Computed values

Formula & Case & Theory & Remark & Vertical emission energy for recombination of a valence band hole with the defect in charge state +1 [eV] & Vertical optical transition energy for hole ionization at q = +2 [eV] \\
\hline
baddeleyite-type HfO$_{2}$ & tungsten-vacancy pair ($\mathrm{W_{Hf}}$–$\mathrm{v_{O}}$), O site type: 4 × Hf at mean 2.20 Å, spin polarization 2 μB at q = +2 and 1 μB at q = +1, metastable minimum used for q = +2 & DD-r²SCAN & the host also self-traps holes; such values missed their lab check & 2.49 & 4.71 \\